Simulation summary

amorphous InGaZnO$_{4}$ cooled from the melt at 270 K/ps, O atom (neighbours In at 2.12 Å (which has 4 O), In at 2.18 Å (5 O), In at 2.27 Å (5 O); 2.49 Å from the defect) with the most spin in its sphere at an O vacancy (charge +1; the missing O was bonded to 3 In and 1 Ga; nearest metals In at 1.5 Å, In at 2.1 Å, In at 2.4 Å, Ga at 2.8 Å and In at 3.6 Å) by LAK on r²SCAN geometries (remark: a learned potential made the glass; this form is never the stable one in HSE06) => net s spin on the atom (in its PAW sphere) 0.011 electrons, net p spin on the atom (in its PAW sphere) 0.150 electrons